Simulation summary

With DFT (r2SCAN), we obtain for orthorhombic ordered Ba₀.₅Sr₀.₅Mg₃ in Amm2, orthorhombic a ρ of 2.40 g/cm³.
With DFT (r2SCAN), we obtain for tetragonal LaPt₂SnSb in P4/nmm, tetragonal a ρ of 11.3 g/cm³.
With DFT (r2SCAN), we obtain for orthorhombic Sr₂CuTaS₅ in Cmc2₁, orthorhombic a ρ of 4.92 g/cm³.
With r2SCAN+U, we obtain for trigonal BiNiTeO₆ in P-31c, trigonal a ρ of 7.24 g/cm³.
With DFT (r2SCAN), we obtain for orthorhombic Fe₃Al₂ in Fdd2, orthorhombic a ρ of 5.81 g/cm³.
With DFT (r2SCAN), we obtain for tetragonal Ba₃SrCa₂Mo₂O₁₂ in P-4m2, tetragonal a ρ of 5.49 g/cm³.
With r2SCAN+U, we obtain for cubic BaLaCrTiO₆ in F-43m, cubic a ρ of 6.41 g/cm³.
With DFT (r2SCAN), we obtain for Nb3O8 in Pmma a ρ of 4.55 g/cm³.
With DFT (r2SCAN), we obtain for tetragonal Ba₂Mg₄AgIn₃ in P-4m2, tetragonal a ρ of 4.68 g/cm³.
With DFT (r2SCAN), we obtain for tetragonal Y₃BC₃ in P4/mmm, tetragonal (remark: elastically unstable) a ρ of 4.87 g/cm³.
With DFT (r2SCAN), we obtain for tetragonal La₂Pt₃Ga₄Sn in P-4m2, tetragonal a ρ of 10.3 g/cm³.
With r2SCAN+rVV10, we obtain for C10H10Br2CdN2 in Pnnm a ρ of 2.37 g/cm³.
With DFT (r2SCAN), we obtain for tetragonal CaAg₂Si₂ in P4/nmm, tetragonal a ρ of 5.37 g/cm³.
Calculations on YGa6Al5 in Cmmm with DFT (r2SCAN) yield a ρ of 5.03 g/cm³.
With DFT (r2SCAN), we obtain for tetragonal HfTiTaPd in P4mm, tetragonal a ρ of 12.1 g/cm³.
With DFT (r2SCAN), we obtain for Bi4O4Se3 in Amm2 a ρ of 8.65 g/cm³.
Calculations on monoclinic Fe₃NiAs₈ in P2/m, monoclinic with DFT (r2SCAN) yield a ρ of 7.35 g/cm³.
With DFT (r2SCAN), we obtain for hexagonal U₃TiGe₅ in P6₃/mcm, hexagonal a ρ of 10.2 g/cm³.
With DFT (r2SCAN), we obtain for CaZn3O4 in Amm2 a ρ of 4.99 g/cm³.
With r2SCAN+rVV10, we obtain for monoclinic CuAs₂F₈ in C2/m, monoclinic (remark: elastically unstable) a ρ of 3.66 g/cm³.
With DFT (r2SCAN), we obtain for monoclinic LaAg(CO₃)₂ in C2/c, monoclinic (remark: elastically unstable) a ρ of 4.44 g/cm³.
With DFT (r2SCAN), we obtain for Zr4CoSi in P4/mcc a ρ of 6.59 g/cm³.
Calculations on orthorhombic YZnInTe₃ in Cmcm, orthorhombic with r2SCAN+rVV10 yield a ρ of 5.85 g/cm³.
Calculations on triclinic C₁₀H₁₈O₁₀Sr in P-1, triclinic with r2SCAN+rVV10 yield a ρ of 1.84 g/cm³.